Simulation summary

[RPBE//rev-vdW-DF2] H loss from adsorbed CH3OH to give CH3O* and H* on Rh(211) after preadsorption of 1.7 C5H5 per nm², surface cell area 1.78 nm² (remark: the search may have missed a lower arrangement of the layer; the clean surface's cell may differ in width): transition-state energy relative to that on the clean surface, both referenced to the gas phase = 0.20 eV
[rev-vdW-DF2] the reaction MoH2Cp2* → MoH2(Cp)* + (Cp)* on Mo(110) precovered with 1.1 (Cp) per nm², 1.75 nm² cell (remark: this method missed its lab check on clean surfaces' barriers; the clean surface was searched harder than the layer): transition-state energy relative to that on the clean surface, both referenced to the gas phase = 0.20 eV
[rev-vdW-DF2] elementary step CH3OH* → CH3* + OH* over Ru(0001) in the presence of 2.0 preadsorbed CH2CHCHCH2 species per nm², surface cell area 1.02 nm² (remark: this method missed its lab check on clean surfaces' barriers; a structure isn't fully relaxed; a lower path, on which other bonds change too, may exist; it binds differently on the clean surface): transition-state energy relative to that on the clean surface, both referenced to the gas phase = -0.12 eV